Q: What does r2SCAN with semicore states give for the 24 In atoms in amorphous InGaZnO4 of low density (5.24 g/cm³) (defect-free, quenched sample 2) (remark: such values missed their lab check, which had only other elements; a learned potential made the glass)?
A: The average magnitude of the ¹¹⁵In quadrupole coupling constant C_Q over all In atoms is 227 MHz, the mean absolute ¹¹⁵In quadrupolar coupling constant C_Q over the 3 sites coordinated by 4 O atoms is 338 MHz, the mean absolute ¹¹⁵In quadrupolar coupling constant C_Q over the 13 sites coordinated by 5 O atoms is 240 MHz and the mean absolute ¹¹⁵In quadrupolar coupling constant C_Q over the 7 sites coordinated by 6 O atoms is 157 MHz.

Q: What does r2SCAN meta-GGA give for the 48 In atoms in amorphous In-Ga-Zn oxide (In:Ga:Zn = 4:1:1) (defect-free, quenched sample 4) (remark: such values missed their lab check, which had only other elements; a learned potential made the glass)?
A: The average magnitude of the ¹¹⁵In quadrupole coupling constant C_Q over all In atoms is 195 MHz, the mean absolute ¹¹⁵In quadrupolar coupling constant C_Q over the 18 sites coordinated by 5 O atoms is 214 MHz and the mean absolute ¹¹⁵In quadrupolar coupling constant C_Q over the 28 sites coordinated by 6 O atoms is 186 MHz.

Q: What does r2SCAN meta-GGA give for the 32 In atoms in amorphous mixed oxide of indium, gallium and zinc in the atomic proportions 4:2:3 (non-defective cell, melt-quench realization 4) (remark: such values missed their lab check, which had only other elements; a learned potential made the glass)?
A: The average magnitude of the ¹¹⁵In quadrupole coupling constant C_Q over all In atoms is 209 MHz, the mean absolute ¹¹⁵In quadrupolar coupling constant C_Q over the 14 sites coordinated by 5 O atoms is 223 MHz and the mean absolute ¹¹⁵In quadrupolar coupling constant C_Q over the 17 sites coordinated by 6 O atoms is 198 MHz.

Task: estimate the LAK on r2SCAN geometries result for the 12 In atoms in amorphous mixed oxide of indium, gallium and zinc in the atomic proportions 1:3:2 (non-defective cell, melt-quench realization 5) (remark: such values missed their lab check, which had only other elements; a learned potential made the glass).
Answer: average magnitude of the ¹¹⁵In quadrupole coupling constant C_Q over all In atoms 194 MHz, mean absolute ¹¹⁵In quadrupolar coupling constant C_Q over the 7 sites coordinated by 5 O atoms 213 MHz and mean absolute ¹¹⁵In quadrupolar coupling constant C_Q over the 5 sites coordinated by 6 O atoms 167 MHz

Q: What does r2SCAN with semicore states give for the 12 In atoms in amorphous In-Ga-Zn oxide (In:Ga:Zn = 1:1:4) (defect-free, quenched sample 4) (remark: such values missed their lab check, which had only other elements; a learned potential made the glass)?
A: The average magnitude of the ¹¹⁵In quadrupole coupling constant C_Q over all In atoms is 223 MHz, the mean absolute ¹¹⁵In quadrupolar coupling constant C_Q over the 5 sites coordinated by 5 O atoms is 251 MHz and the mean absolute ¹¹⁵In quadrupolar coupling constant C_Q over the 7 sites coordinated by 6 O atoms is 203 MHz.